[PBEsol] Li4NCl (R-3m), +3% biaxial strain parallel to (10-10), zero out-of-plane strain: energy difference ΔE with respect to the unstrained lattice = 5.553 meV atom⁻¹, direction-averaged in-plane stress σ_ip (positive for tension) = 2.682 GPa
[PET-MAD-S 1.6 (machine-learned potential)] InGaAs2 (P3m1), (10-10) plane strained biaxially by +2.4%: energy difference ΔE with respect to the unstrained lattice = 11.20 meV atom⁻¹, direction-averaged in-plane stress σ_ip (positive for tension) = 2.792 GPa
[SCAN+rVV10] tetradymite-type Sb2SeTe2 (R-3m), -3% biaxial strain parallel to (11-20), zero out-of-plane strain: energy difference ΔE with respect to the unstrained lattice = 15.55 meV atom⁻¹, direction-averaged in-plane stress σ_ip (positive for tension) = -2.903 GPa
[PET-OMat-S (machine-learned potential)] K2NiF4-type calcium orthogermanate, (001) plane strained biaxially by +0.75%: energy difference ΔE with respect to the unstrained lattice = 0.900 meV atom⁻¹, direction-averaged in-plane stress σ_ip (positive for tension) = 1.572 GPa
[r²SCAN+D4] β-arsenic tritelluride, (0001) plane strained biaxially by +2.25%: energy difference ΔE with respect to the unstrained lattice = 7.712 meV atom⁻¹, direction-averaged in-plane stress σ_ip (positive for tension) = 1.883 GPa
[PET-OMat-S (machine-learned potential)] AgPtAu6 (I4/mmm), (110) plane strained biaxially by +1.5%: energy difference ΔE with respect to the unstrained lattice = 1.390 meV atom⁻¹, direction-averaged in-plane stress σ_ip (positive for tension) = 0.940 GPa
[SevenNet-l3i5+D3(BJ) (machine-learned potential)] ScBi3Sb2Te9 (P3m1), under uniaxial strain of +1% in the [11-20] direction: energy difference ΔE with respect to the unstrained lattice = 0.340 meV atom⁻¹, axial stress under uniaxial loading (tensile positive) = 0.340 GPa
[MACE-MPA-0 (machine-learned potential)] Nb6MoPd (I4/mmm), -1.5% biaxial strain parallel to (110), zero out-of-plane strain: energy difference ΔE with respect to the unstrained lattice = 12.11 meV atom⁻¹, direction-averaged in-plane stress σ_ip (positive for tension) = -7.758 GPa
[mBEEF] LaSO (Cmce), under +3.6% shear between [100] and [001]: energy difference ΔE with respect to the unstrained lattice = 1.925 meV atom⁻¹, shear stress = 0.879 GPa
[PBEsol] Fe7Ni (Pmmm), (100) plane strained biaxially by -2% (remark: doubtful): energy difference ΔE with respect to the unstrained lattice = 4.867 meV atom⁻¹
[PET-OMat-S (machine-learned potential)] Cu4Ni2SiGeO10 (Cm), under uniaxial strain of +2.25% in the [001] direction: energy difference ΔE with respect to the unstrained lattice = 3.350 meV atom⁻¹, axial stress under uniaxial loading (tensile positive) = 3.962 GPa
[MACE-MPA-0 (machine-learned potential)] Si3Ge5 (R3m), (0001) plane strained biaxially by +1.5%: energy difference ΔE with respect to the unstrained lattice = 5.219 meV atom⁻¹, direction-averaged in-plane stress σ_ip (positive for tension) = 2.442 GPa
[PET-OMat-S (machine-learned potential)] Co2ZrSi2 (I4/mmm), under uniaxial strain of -3% in the [100] direction: energy difference ΔE with respect to the unstrained lattice = 8.181 meV atom⁻¹, axial stress under uniaxial loading (tensile positive) = -6.156 GPa
[PET-MAD-S 1.6 (machine-learned potential)] Ta2GaC MAX phase, (0001) plane strained biaxially by +2%: energy difference ΔE with respect to the unstrained lattice = 8.087 meV atom⁻¹, direction-averaged in-plane stress σ_ip (positive for tension) = 4.198 GPa
[PET-OMat-S (machine-learned potential)] Al4As3Sb (R3m), under uniaxial strain of +2% in the [0001] direction: energy difference ΔE with respect to the unstrained lattice = 3.514 meV atom⁻¹, axial stress under uniaxial loading (tensile positive) = 2.240 GPa
[MACE-MPA-0 (machine-learned potential)] Ni4Pt4Cu (I4/mmm), -3% biaxial strain in the (110) plane: energy difference ΔE with respect to the unstrained lattice = 18.69 meV atom⁻¹, direction-averaged in-plane stress σ_ip (positive for tension) = -7.994 GPa